## baddeleyite-type hafnium oxide, defect pair of a Zr substitutional on Hf and a Nb substitutional on Hf (Zr_Hf–Nb_Hf), charge -1, spin 1, about C1 symmetry, nucleus: O with 3 Hf at 2.12 to 2.23 Å and 1 Nb at 2.22 Å, 2.22 Å from the atom with the most spin
r²SCAN on HSE06 geometries results
quadrupole coupling eQVzz/h of ¹⁷O: -0.93 MHz
net spin on the atom (in its Voronoi cell): 0.059 electrons

## α-cristobalite SiO2(101) with 4.9 Cl per nm², surface Si atom (bonded to 3 O, and to C of the adsorbate; 2.3 Å below the adsorbate-free surface's top heavy atom) beside reacted AlMe3 (split into C2H6AlCl (with Cl from the slab, with no bond to the surface) and CH3 (on Si)), coverage 0.61 per nm²
HSE06 ΔSCF on r²SCAN+rVV10 geometries results
remark: its lab check passed, but had no case like this; other products may be lower
core-level Si 2p3/2 binding energy (from the vacuum level of the adsorbate-free surface, calibrated to one measured line): 108.20 eV
core-level Si 2p3/2 binding-energy shift (relative to the substrate's own line): -0.87 eV

## ordered Hf0.5Zr0.5O2 (Pc), defect pair of an interstitial H atom and a Sc substitutional on Hf (H_i–Sc_Hf), polar orthorhombic phase, Hf and Zr in alternate (001) planes, charge -1, spin 1/2, about C1 symmetry, nucleus: Zr with 7 O at 2.05 to 2.25 Å, 3.54 Å from the atom with the most spin
PBEsol on HSE06 geometries results
remark: hardly checked against measurements for such a metal; this charge is never the stable one; the orbital term is left out, and may be large; the isotropic part lacks core polarization
axial ⁹¹Zr hyperfine coupling b (A∥ = a + 2b): 1.27 MHz

## c-boron nitride, Pd substitutional on B (Pd_B)
r²SCAN with HSE06 band edges results
remark: less sure for a partly filled d or f shell; an unsure finite-size correction; the host's gap may be too narrow
transition level above valence band (+2/+1): 0.72 eV
transition level below conduction band (+2/+1): 5.07 eV

## Nb single atom + V_S(top) + V_S(bottom), nearest pair, in free-standing 1T-PtS2 monolayer
HSE06+rVV10 on r²SCAN+rVV10 geometries results
remark: the same calculation in r2SCAN+rVV10 missed its lab check; the empty opening is metastable; at its deepest site the atom has taken the place of one Pt, which it pushed off; a lower state that displaces an atom of the sheet isn't counted
binding energy (at its deepest site, against the free atom, positive if bound): 7.00 eV

## dimer-reconstructed Si(100)-(2×1) surface with each dimer atom capped by one Cl, etch step (*Si)2SiCl2 + F(g) → (*Si)SiCl2F + *Si• (F• breaking the Si-Si back bond; once the site has reacted with 1 Cl2), 1.18 nm² slab cell
HSE06-D3(BJ)//r²SCAN+rVV10 with a CCSD(T) cluster correction results
remark: not checked against measurements; includes the strain of a crowded layer; the path was followed in a higher electronic state
reaction energy (from the separated reactants to the product): -4.74 eV

## threefold-coordinated Si atom bonded to two Si and one O, close to the HfO2/Si(001) interface, 0.4 Å into the Si from interface 1, the upper (001) face of Si against HfO2, total charge 0, reaction: Si-F + H2O → Si-OH + HF
RPBE results
remark: one path at one site in one model; an end point may not be fully relaxed; more than one step, with one saddle converged; not checked against measurements
energy of the transition state relative to the neutral passivated site alone and H2O in the gas: 1.46 eV

## amorphous Ga-Zn oxide (Ga:Zn = 1:1), Ga atom (bonded to 4 O; 3.09 Å from the defect) at an O vacancy (charge 0; the missing O was bonded to 2 Ga and 1 Zn; nearest metals Zn at 1.4 Å, Ga at 1.7 Å, Ga at 3.0 Å, Ga at 3.1 Å and Ga at 3.4 Å)
HSE06 on r²SCAN geometries results
remark: such values missed their lab check; a learned potential made the glass
quadrupole coupling C_Q of ⁷¹Ga: 21.6 MHz

## wurtzite GaN with Li on 4.17% of the cation sites and Ta on 4.17% of the cation sites, stress-free, one quasi-random Ga44Li2Ta2N48 cell
r²SCAN+rVV10 results
remark: the same calculation in HSE06 missed its lab check
calculated band gap (counting any defect levels): 2.1 eV

## the reaction CH3CH(CH3)CH3* → CH3CH(CH2)CH3* + H* on Al-terminated D023-ZrAl3(110)
r²SCAN+rVV10//rev-vdW-DF2 results
remark: the same calculation in rev-vdW-DF2 missed its lab check
activation barrier from the adsorbed reactant: 1.43 eV
energy of the transition state relative to the gas-phase reactant: 1.09 eV

## gallium nitride, defect pair of an interstitial H atom and a Mn substitutional on Ga (H_i–Mn_Ga), net magnetization 4 μB (q = +1), 5 μB (q = 0)
DD-r²SCAN results
transition level above valence band (+1/0): 1.24 eV
transition level below conduction band (+1/0): 2.45 eV

## free-standing TiO2 in the rutile structure (P42/mnm, (110) slab, thickness = 6 cation layers), unpassivated slab, 2×1 in-plane supercell, 1 Ge in place of Ti per 38 Å², dopants in the second cation plane
PBEsol on r²SCAN+rVV10 geometries results
remark: not checked against measurements
solution energy (taking up rutile GeO2 and giving off rutile TiO2): 0.273 eV per Ge
change on doping in the vacuum-level step (face near the dopants minus far face): -0.02 eV

## amorphous ternary oxide containing indium and gallium in a mole ratio of 3 to 1, O atom (bonded to 2 In and 1 Ga; 3.03 Å from the defect) at an O vacancy holding one H (charge +1; as H on metal; the missing O was bonded to 3 In and 1 Ga; nearest metals Ga at 1.8 Å, In at 2.2 Å, In at 2.3 Å, In at 2.8 Å and Ga at 3.4 Å)
r2SCAN results
remark: not checked against measurements; a learned potential made the glass; without the cell's charged background, about 0.2 eV higher per unit of positive charge; with the core hole its sign may differ
initial-state O 1s binding-energy shift (relative to its element's mean in the defect-free film): 0.18 eV
initial-state O 1s binding-energy shift (relative to the same atom without the defect): 0.14 eV

## ordered Ga0.75Al0.25P (P-43m), interstitial Ta atom (Ta_i), alloy with an ordered atomic arrangement
HSE06 results
remark: a lower state may be missing; this method missed its lab check on levels
zero phonon line (electron capture at charge +2): 1.25 eV
relaxation energy (electron capture at charge +2): 0.16 eV
mean phonon energy (electron capture at charge +2): 30 meV
lower bound on the Huang Rhys factor (electron capture at charge +2): 5.1
classical barrier to nonradiative capture (electron capture at charge +2): 1.92 eV
emission peak if radiative (electron capture at charge +2): 1.09 eV

## β-Si3N4(0001) with 6.0 NH2 and 6.0 NH per nm², band of the twist of NH2 bonded to Hf and Si (mixed with the rock of NH2 bonded to Si; the higher in wavenumber of 2 such; one mode per cell) at the reacting site after the step N-H* + N-Hf(NH2)3* → (N)2Hf(NH2)2* + NH3 (earlier: HfCl4 binds at N-H and loses Cl as HCl, then NH3 replaces the grafted group's Cl with NH2, releasing HCl (three times)), 1.5 nm² cell
r²SCAN+rVV10 results
remark: such values missed their lab check in r2SCAN+rVV10; the product may have lower forms
harmonic wavenumber: 967 cm-1
harmonic wavenumber with D in place of H: 761 cm-1

## amorphous Al2O3 on amorphous InGaZn4O7, model's 2 O atoms bonded to two Al and one Ga in the amorphous Al2O3 in a stack
PBEsol on HSE06 geometries results
remark: atoms' shifts narrowly missed their lab check; one small model of the interface
mean initial-state O 1s binding-energy shift (relative to the mean line inside the amorphous Al2O3): 0.89 eV
lowest initial-state O 1s binding-energy shift (relative to the mean line inside the amorphous Al2O3): 0.79 eV
highest initial-state O 1s binding-energy shift (relative to the mean line inside the amorphous Al2O3): 0.99 eV